Relaxed structures from a DFT study of B at the coincidence interface of Ru(0001) with Ti(0001)

They can include metastable forms and reference structures, such as a clean host or a free molecule. Learned potentials proposed many of the starting structures, and made any amorphous part.

A periodic cell (BRu96Ti52), relaxed in r2SCAN with the first 29 atoms held:
149
Lattice="10.8168 0 0 -5.4084 9.3676 0 -5.4084 3.1225 21.8611" pbc="T T T"
Ti -4.581 6.018 18.827
Ti 5.49 3.174 18.908
Ti -2.504 3.744 18.884
Ti 0.239 4.628 18.886
Ti 3.228 5.356 18.884
Ti -1.746 6.794 18.908
Ti 1.175 7.486 18.897
Ti -6.671 8.085 18.908
Ti -3.651 8.953 18.884
Ti -0.779 9.666 18.897
Ti -8.731 10.269 18.897
Ti -5.787 10.888 18.886
Ti -2.787 11.906 18.886
Ru 3.575 4.398 21.034
Ru -4.574 4.484 21.018
Ru -1.848 4.523 21.034
Ru -5.912 6.779 21.018
Ru -3.257 6.791 21.018
Ru -0.455 6.775 21.002
Ru 2.245 6.794 21.012
Ru -4.653 9.132 21.034
Ru -1.913 9.085 21.012
Ru 0.827 9.14 21.046
Ru -7.3 9.213 21.002
Ru -0.58 11.433 21.002
Ru -8.667 11.541 21.012
Ru 0.93 4.431 21.095
Ru -3.303 11.407 21.095
Ru -5.962 11.584 21.095
Ru -0.522 2.114 1.32
Ru 2.185 2.117 1.321
Ru 4.91 2.12 1.34
Ru 7.615 2.125 1.348
Ru 3.549 4.441 1.31
Ru -1.865 4.479 1.311
Ru 0.83 4.46 1.322
Ru 6.257 4.456 1.31
Ru -3.233 6.816 1.308
Ru -0.534 6.816 1.341
Ru 2.18 6.775 1.348
Ru 4.877 6.784 1.31
Ru -4.6 9.139 1.313
Ru 3.526 9.123 1.342
Ru -1.894 9.156 1.348
Ru 0.829 9.143 1.363
Ru 0.832 1.338 3.437
Ru 3.534 1.344 3.435
Ru 8.954 1.337 3.438
Ru -0.518 3.679 3.434
Ru 2.186 3.678 3.434
Ru 4.893 3.684 3.431
Ru 7.604 3.686 3.433
Ru -1.876 6.02 3.431
Ru 0.828 6.013 3.439
Ru 3.538 6.009 3.435
Ru 6.242 6.018 3.434
Ru -3.234 8.365 3.437
Ru 4.889 8.355 3.426
Ru 6.249 1.346 3.456
Ru -0.53 8.363 3.453
Ru 2.187 8.352 3.452
Ru -0.517 2.124 5.586
Ru 2.19 2.12 5.587
Ru 4.884 2.114 5.586
Ru 7.596 2.119 5.596
Ru -1.862 4.451 5.594
Ru 0.838 4.459 5.592
Ru 3.534 4.46 5.587
Ru 6.243 4.455 5.572
Ru -3.211 6.795 5.571
Ru -0.506 6.796 5.591
Ru 2.188 6.805 5.595
Ru 4.894 6.809 5.573
Ru -4.568 9.147 5.582
Ru -1.866 9.139 5.59
Ru 0.833 9.146 5.583
Ru 3.541 9.157 5.592
Ru 0.838 1.336 7.69
Ru 3.535 1.313 7.698
Ru 6.232 1.344 7.705
Ru -1.877 1.363 7.707
Ru -3.236 3.679 7.699
Ru -0.504 3.683 7.722
Ru 2.188 3.684 7.706
Ru 4.883 3.675 7.676
Ru -4.563 6.012 7.675
Ru -1.844 6.002 7.692
Ru 0.856 6.016 7.707
Ru 3.559 6.042 7.682
Ru -3.208 8.334 7.683
Ru -0.508 8.343 7.705
Ru -5.912 8.387 7.671
Ru 2.189 8.392 7.694
Ru -0.482 2.112 9.848
Ru 2.163 2.122 9.841
Ru 4.808 2.127 9.839
Ru 3.527 4.519 9.82
Ru -3.191 6.694 9.795
Ru 2.244 6.88 9.848
Ru 4.927 6.874 9.837
Ru -4.467 9.169 9.824
Ru 0.815 9.157 9.833
Ru 7.519 2.137 9.897
Ru -1.868 4.386 9.889
Ru 0.866 4.436 9.909
Ru 6.137 4.473 9.856
Ru -0.472 6.741 9.873
Ru -1.861 9.068 9.879
Ru 3.549 9.197 9.872
B 3.683 7.613 11.382
Ti -5.567 9.244 11.918
Ti -2.015 2.112 11.98
Ti 3.601 3.51 12.004
Ti -1.137 5.234 12.018
Ti 1.784 5.919 12.032
Ti -3.372 7.369 12.016
Ti -0.528 8.04 12.008
Ti -2.599 10.175 11.984
Ti 0.347 10.916 11.997
Ti 0.743 2.911 12.077
Ti -3.8 4.262 12.069
Ti 4.868 5.896 12.1
Ti 2.109 8.891 12.055
Ti -6.801 8.004 14.031
Ti 2.484 2.397 14.347
Ti 5.358 3.215 14.286
Ti -2.356 3.805 14.333
Ti 0.425 4.602 14.327
Ti 3.291 5.196 14.346
Ti -4.472 6.03 14.348
Ti -1.708 6.778 14.308
Ti 1.094 7.482 14.337
Ti -3.794 8.9 14.29
Ti -0.866 9.644 14.274
Ti 2.036 10.459 14.334
Ti -5.879 10.943 14.312
Ti -6.288 6.483 16.545
Ti -5.477 9.268 16.529
Ti 0.799 2.885 16.609
Ti 3.782 3.614 16.61
Ti -4.132 4.289 16.559
Ti -1.288 5.12 16.582
Ti 1.639 5.759 16.607
Ti -3.325 7.262 16.601
Ti -0.455 7.96 16.638
Ti 2.517 8.645 16.566
Ti -2.539 10.102 16.605
Ti 0.381 10.832 16.608
Ti -7.472 11.546 16.628

A slab (BRu96Ti52, net moment 15.5 μB), relaxed in r2SCAN with the first 29 atoms held:
149
Lattice="10.8168 0 0 -5.4084 9.3676 0 0 0 32.56" pbc="T T F"
Ti 4.628 0.299 13.322
Ti 7.493 0.902 13.322
Ti -0.381 1.521 13.312
Ti 2.62 2.539 13.312
Ti 5.489 3.175 13.334
Ti 8.312 3.745 13.309
Ti 0.238 4.629 13.312
Ti 3.227 5.357 13.309
Ti 6.235 6.019 13.253
Ti -1.747 6.795 13.334
Ti 1.174 7.487 13.322
Ti 4.145 8.086 13.334
Ti -3.652 8.955 13.309
Ru 4.827 2.066 15.428
Ru 7.557 2.175 15.438
Ru 6.242 4.485 15.444
Ru -3.258 6.792 15.444
Ru -0.456 6.776 15.428
Ru 2.244 6.795 15.438
Ru 4.903 6.78 15.444
Ru -1.915 9.086 15.438
Ru 3.516 9.214 15.428
Ru 2.104 2.04 15.521
Ru -0.555 2.217 15.521
Ru 0.929 4.432 15.521
Ru 3.573 4.399 15.46
Ru -1.849 4.524 15.46
Ru -4.655 9.133 15.46
Ru 0.826 9.141 15.472
Ti 3.781 3.663 6.344
Ti 6.762 4.005 6.306
Ti 4.247 6.641 6.283
Ti 0.01 0.034 6.478
Ti 5.759 1.339 6.484
Ti 8.855 2.129 6.538
Ti 0.846 2.892 6.51
Ti -1.254 5.033 6.484
Ti 1.5 5.724 6.47
Ti -0.56 7.934 6.497
Ti 2.409 8.722 6.512
Ti 2.929 0.711 6.566
Ti -3.603 6.941 6.622
B 5.209 5.056 7.31
Ti 5.344 3.144 8.61
Ti 3.293 5.295 8.588
Ti 1.245 7.447 8.623
Ti 4.202 8.224 8.632
Ti 4.623 0.212 8.731
Ti 7.48 1.058 8.67
Ti -0.337 1.658 8.712
Ti 2.521 2.482 8.653
Ti 8.323 3.903 8.657
Ti 0.345 4.542 8.707
Ti -1.658 6.738 8.66
Ti -3.725 8.881 8.658
Ti 6.241 6.032 8.939
Ti 2.886 0.777 11.034
Ti 8.78 2.171 11.038
Ti 3.805 3.661 10.995
Ti 6.699 4.231 11.015
Ti -1.339 5.105 11.028
Ti 1.635 5.758 11.031
Ti 4.447 6.5 11.004
Ti -3.265 7.314 11.039
Ti 2.484 8.662 11.033
Ti 5.406 9.278 11.02
Ti 5.828 1.477 11.051
Ti 0.842 2.892 11.074
Ti -0.422 7.913 11.056
Ru 2.172 0.528 17.63
Ru 4.87 0.539 17.597
Ru 7.576 0.572 17.597
Ru 10.276 0.572 17.624
Ru 0.825 2.897 17.649
Ru 3.521 2.877 17.624
Ru 6.21 2.894 17.599
Ru 8.915 2.914 17.63
Ru -0.506 5.242 17.624
Ru 2.203 5.25 17.631
Ru 4.882 5.237 17.608
Ru 7.587 5.24 17.608
Ru -1.865 7.561 17.599
Ru 0.844 7.579 17.596
Ru 3.538 7.603 17.598
Ru 6.231 7.582 17.608
Ru -0.539 2.12 19.728
Ru 2.179 2.104 19.728
Ru 4.882 2.107 19.71
Ru 7.574 2.121 19.715
Ru -1.88 4.468 19.72
Ru 0.834 4.466 19.728
Ru 3.538 4.453 19.72
Ru 6.234 4.457 19.715
Ru -3.231 6.8 19.716
Ru -0.52 6.804 19.71
Ru 2.187 6.807 19.715
Ru 4.88 6.8 19.715
Ru -4.593 9.136 19.72
Ru -1.878 9.129 19.714
Ru 0.825 9.141 19.711
Ru 3.521 9.145 19.71
Ru 2.174 0.553 21.87
Ru 4.878 0.553 21.863
Ru 7.582 0.558 21.863
Ru 10.287 0.556 21.87
Ru 0.823 2.897 21.865
Ru 3.527 2.897 21.87
Ru 6.228 2.899 21.87
Ru 8.934 2.899 21.87
Ru -0.528 5.239 21.87
Ru 2.178 5.24 21.87
Ru 4.88 5.241 21.87
Ru 7.582 5.239 21.87
Ru -1.881 7.578 21.87
Ru 0.826 7.582 21.863
Ru 3.53 7.583 21.87
Ru 6.233 7.581 21.871
Ru -0.53 2.116 24.012
Ru 2.175 2.115 24.012
Ru 4.88 2.115 24.008
Ru 7.582 2.116 24.01
Ru -1.88 4.46 24.013
Ru 0.824 4.458 24.012
Ru 3.528 4.456 24.013
Ru 6.232 4.458 24.013
Ru -3.233 6.8 24.014
Ru -0.528 6.801 24.008
Ru 2.176 6.801 24.01
Ru 4.879 6.799 24.013
Ru -4.587 9.142 24.013
Ru -1.881 9.141 24.01
Ru 0.823 9.142 24.009
Ru 3.525 9.142 24.008
Ru 2.174 0.555 26.055
Ru 4.882 0.555 26.055
Ru 7.583 0.554 26.055
Ru 10.287 0.555 26.056
Ru 0.824 2.897 26.054
Ru 3.528 2.896 26.056
Ru 6.234 2.896 26.056
Ru 8.937 2.898 26.056
Ru -0.527 5.24 26.056
Ru 2.176 5.238 26.056
Ru 4.881 5.238 26.056
Ru 7.585 5.24 26.056
Ru -1.88 7.584 26.056
Ru 0.823 7.583 26.055
Ru 3.526 7.58 26.056
Ru 6.23 7.581 26.056

A slab (BRu96Ti52, net moment 14.4 μB), relaxed in r2SCAN with the first 29 atoms held:
149
Lattice="10.8168 0 0 -5.4084 9.3676 0 0 0 32.56" pbc="T T F"
Ti 4.628 0.299 13.322
Ti 7.493 0.902 13.322
Ti -0.381 1.521 13.312
Ti 2.62 2.539 13.312
Ti 5.489 3.175 13.334
Ti 8.312 3.745 13.309
Ti 0.238 4.629 13.312
Ti 3.227 5.357 13.309
Ti 6.235 6.019 13.253
Ti -1.747 6.795 13.334
Ti 1.174 7.487 13.322
Ti 4.145 8.086 13.334
Ti -3.652 8.955 13.309
Ru 4.827 2.066 15.428
Ru 7.557 2.175 15.438
Ru 6.242 4.485 15.444
Ru -3.258 6.792 15.444
Ru -0.456 6.776 15.428
Ru 2.244 6.795 15.438
Ru 4.903 6.78 15.444
Ru -1.915 9.086 15.438
Ru 3.516 9.214 15.428
Ru 2.104 2.04 15.521
Ru -0.555 2.217 15.521
Ru 0.929 4.432 15.521
Ru 3.573 4.399 15.46
Ru -1.849 4.524 15.46
Ru -4.655 9.133 15.46
Ru 0.826 9.141 15.472
Ti 0 0.017 6.499
Ti 2.917 0.747 6.516
Ti 5.831 1.451 6.516
Ti 8.745 2.163 6.516
Ti 0.831 2.894 6.511
Ti 3.739 3.614 6.499
Ti 6.659 4.336 6.499
Ti -1.245 5.053 6.499
Ti 1.649 5.775 6.516
Ti 4.574 6.495 6.499
Ti -3.33 7.222 6.499
Ti -0.418 7.947 6.515
Ti 2.49 8.655 6.516
Ti 4.572 0.255 8.682
Ti 7.491 0.976 8.683
Ti -0.402 1.691 8.683
Ti 2.49 2.431 8.683
Ti 5.4 3.14 8.662
Ti 8.318 3.853 8.663
Ti 0.404 4.564 8.683
Ti 3.326 5.301 8.663
Ti 6.239 6.018 8.66
Ti -1.665 6.73 8.662
Ti 1.246 7.456 8.682
Ti 4.167 8.183 8.662
Ti -3.742 8.901 8.663
Ti 2.899 0.754 11.046
Ti 8.755 2.173 11.045
Ti 3.792 3.634 11.024
Ti 6.681 4.321 11.013
Ti -1.293 5.094 11.024
Ti 1.647 5.759 11.045
Ti 4.545 6.482 11.014
Ti -3.333 7.252 11.013
Ti 5.393 9.327 11.025
Ti 5.83 1.466 11.055
Ti 0.828 2.895 11.071
Ti -0.436 7.941 11.055
Ti 2.498 8.646 11.056
Ru 2.174 0.528 17.631
Ru 4.87 0.539 17.602
Ru 7.577 0.571 17.602
Ru 10.274 0.573 17.625
Ru 0.825 2.896 17.647
Ru 3.521 2.875 17.625
Ru 6.21 2.893 17.597
Ru 8.915 2.913 17.631
Ru -0.504 5.243 17.625
Ru 4.881 5.237 17.607
Ru 7.587 5.24 17.607
Ru 2.202 5.25 17.631
Ru -1.864 7.561 17.596
Ru 0.843 7.579 17.602
Ru 3.538 7.603 17.596
Ru 6.231 7.582 17.607
Ru -0.54 2.119 19.728
Ru 2.18 2.103 19.728
Ru 4.88 2.106 19.715
Ru 7.576 2.12 19.719
Ru -1.878 4.468 19.718
Ru 0.834 4.466 19.728
Ru 3.537 4.451 19.717
Ru 6.234 4.458 19.712
Ru -3.231 6.8 19.712
Ru -0.519 6.803 19.715
Ru 2.185 6.806 19.719
Ru 4.88 6.8 19.712
Ru -4.592 9.138 19.718
Ru -1.878 9.131 19.719
Ru 0.825 9.141 19.712
Ru 3.522 9.147 19.715
Ru 2.175 0.553 21.873
Ru 4.879 0.552 21.871
Ru 7.581 0.557 21.872
Ru 10.287 0.557 21.872
Ru 0.823 2.897 21.865
Ru 3.527 2.896 21.872
Ru 6.228 2.9 21.856
Ru 8.934 2.899 21.872
Ru -0.527 5.239 21.872
Ru 2.178 5.24 21.872
Ru 4.881 5.241 21.862
Ru 7.581 5.239 21.863
Ru -1.882 7.577 21.855
Ru 0.826 7.583 21.872
Ru 3.532 7.583 21.856
Ru 6.233 7.579 21.863
Ru -0.533 2.114 24.013
Ru 2.178 2.114 24.014
Ru 4.883 2.118 24.008
Ru 7.58 2.121 24.01
Ru -1.881 4.459 24.007
Ru 0.824 4.462 24.014
Ru 3.528 4.457 24.007
Ru 6.231 4.463 24.014
Ru -3.238 6.797 24.014
Ru -0.534 6.802 24.008
Ru 2.181 6.801 24.01
Ru 4.884 6.797 24.014
Ru -4.587 9.141 24.006
Ru -1.882 9.136 24.01
Ru 0.823 9.142 24.007
Ru 3.528 9.137 24.008
Ru 0.823 2.897 26.049
Ru 2.178 0.554 26.058
Ru 4.788 0.609 26.112
Ru 7.675 0.607 26.11
Ru 10.283 0.554 26.06
Ru 3.53 2.894 26.06
Ru 6.233 2.935 26.055
Ru 8.933 2.895 26.06
Ru -0.527 5.244 26.06
Ru 2.174 5.242 26.059
Ru 4.88 5.238 26.055
Ru 7.584 5.239 26.055
Ru 0.823 7.476 26.11
Ru -1.915 7.564 26.055
Ru 3.559 7.561 26.055
Ru 6.231 7.582 26.055
B 0.823 9.143 27.232

A slab (BRu96Ti52, net moment 14.4 μB), relaxed in r2SCAN with the first 29 atoms held:
149
Lattice="10.8168 0 0 -5.4084 9.3676 0 0 0 32.56" pbc="T T F"
Ti 4.628 0.299 13.322
Ti 7.493 0.902 13.322
Ti -0.381 1.521 13.312
Ti 2.62 2.539 13.312
Ti 5.489 3.175 13.334
Ti 8.312 3.745 13.309
Ti 0.238 4.629 13.312
Ti 3.227 5.357 13.309
Ti 6.235 6.019 13.253
Ti -1.747 6.795 13.334
Ti 1.174 7.487 13.322
Ti 4.145 8.086 13.334
Ti -3.652 8.955 13.309
Ru 4.827 2.066 15.428
Ru 7.557 2.175 15.438
Ru 6.242 4.485 15.444
Ru -3.258 6.792 15.444
Ru -0.456 6.776 15.428
Ru 2.244 6.795 15.438
Ru 4.903 6.78 15.444
Ru -1.915 9.086 15.438
Ru 3.516 9.214 15.428
Ru 2.104 2.04 15.521
Ru -0.555 2.217 15.521
Ru 0.929 4.432 15.521
Ru 3.573 4.399 15.46
Ru -1.849 4.524 15.46
Ru -4.655 9.133 15.46
Ru 0.826 9.141 15.472
Ti 0.001 0.019 6.498
Ti 2.918 0.749 6.515
Ti 5.832 1.453 6.515
Ti 8.747 2.166 6.515
Ti 0.832 2.897 6.511
Ti 3.74 3.616 6.498
Ti 6.66 4.338 6.499
Ti -1.244 5.055 6.498
Ti 1.651 5.777 6.516
Ti 4.575 6.497 6.498
Ti -3.329 7.224 6.498
Ti -0.417 7.949 6.514
Ti 2.491 8.657 6.515
Ti 4.573 0.256 8.681
Ti 7.492 0.978 8.681
Ti -0.401 1.693 8.682
Ti 2.491 2.432 8.682
Ti 5.401 3.142 8.661
Ti 8.319 3.855 8.662
Ti 0.405 4.566 8.682
Ti 3.327 5.302 8.662
Ti 6.241 6.02 8.659
Ti -1.664 6.732 8.661
Ti 1.247 7.458 8.681
Ti 4.168 8.184 8.661
Ti -3.741 8.902 8.662
Ti 2.899 0.755 11.044
Ti 8.755 2.174 11.045
Ti 3.792 3.635 11.023
Ti 6.681 4.322 11.013
Ti -1.294 5.094 11.024
Ti 1.647 5.76 11.045
Ti 4.545 6.483 11.013
Ti -3.333 7.252 11.013
Ti 5.393 9.328 11.024
Ti 5.83 1.467 11.055
Ti 0.829 2.896 11.071
Ti -0.436 7.942 11.055
Ti 2.498 8.646 11.056
Ru 2.175 0.528 17.633
Ru 4.872 0.539 17.599
Ru 7.579 0.572 17.596
Ru 10.277 0.573 17.625
Ru 0.828 2.896 17.647
Ru 3.523 2.875 17.627
Ru 6.211 2.893 17.596
Ru 8.916 2.914 17.632
Ru -0.504 5.242 17.626
Ru 2.204 5.249 17.63
Ru 4.884 5.236 17.608
Ru 7.588 5.241 17.61
Ru -1.863 7.561 17.595
Ru 0.845 7.578 17.597
Ru 3.54 7.603 17.594
Ru 6.234 7.581 17.608
Ru -0.536 2.12 19.73
Ru 2.184 2.102 19.733
Ru 4.882 2.105 19.714
Ru 7.576 2.121 19.717
Ru -1.878 4.468 19.722
Ru 0.836 4.464 19.73
Ru 3.54 4.45 19.715
Ru 6.236 4.456 19.718
Ru -3.228 6.801 19.718
Ru -0.519 6.805 19.713
Ru 2.188 6.805 19.712
Ru 4.884 6.799 19.713
Ru -4.588 9.137 19.716
Ru -1.876 9.132 19.719
Ru 0.825 9.142 19.707
Ru 3.523 9.147 19.708
Ru 2.181 0.555 21.885
Ru 4.878 0.554 21.878
Ru 7.587 0.56 21.856
Ru 10.287 0.558 21.863
Ru 0.83 2.895 21.869
Ru 3.53 2.892 21.885
Ru 6.228 2.897 21.874
Ru 8.938 2.896 21.87
Ru -0.522 5.24 21.869
Ru 2.178 5.241 21.864
Ru 4.886 5.241 21.864
Ru 7.583 5.24 21.87
Ru -1.878 7.581 21.875
Ru 0.829 7.578 21.856
Ru 3.534 7.582 21.866
Ru 6.236 7.576 21.864
Ru -0.526 2.112 24.011
Ru 2.178 2.115 24.031
Ru 4.885 2.115 24.025
Ru 7.585 2.113 24.009
Ru -1.877 4.459 24.006
Ru 0.83 4.46 24.011
Ru 3.531 4.473 23.972
Ru 6.232 4.459 24.012
Ru -3.232 6.801 24.012
Ru -0.522 6.803 24.008
Ru 2.176 6.799 24.011
Ru 4.885 6.797 24.015
Ru -4.598 9.133 23.971
Ru -1.877 9.139 24.027
Ru 0.843 9.132 23.966
Ru 3.529 9.145 24.01
Ru 8.939 2.893 26.05
Ru 3.53 7.58 26.05
Ru 2.113 0.519 26.133
Ru 4.95 0.516 26.132
Ru 7.586 0.56 26.051
Ru 10.291 0.562 26.052
Ru 0.803 2.911 26.062
Ru 6.262 2.91 26.065
Ru 3.529 2.97 26.134
Ru -0.522 5.241 26.05
Ru 2.174 5.234 26.051
Ru 4.889 5.234 26.052
Ru 7.585 5.242 26.051
Ru -1.876 7.556 26.064
Ru 0.82 7.579 26.051
Ru 6.241 7.577 26.052
B 3.535 1.332 27.311
